DFT results

According to PBEsol on r2SCAN geometries, Ti diffusing by the vacancy mechanism in cubic ScAl (Pm-3m, cubic) (occupying the Al lattice site, associated with a missing Al atom) (remark: not checked against measurements) has a vacancy–solute binding energy, positive for attraction of -0.08 eV.